First-principles data

(110)-oriented W2Cr5 surface [No. 12], 8.0 Å film / SevenNet-0 (machine-learned potential) / surface formation energy: 3.33 J/m²
(11-20)-oriented TlAlPAs surface [No. 156], 12.3 Å film / WC (remark: doubtful: it includes the strain energy of another functional's geometry) / surface formation energy: 0.38 J/m²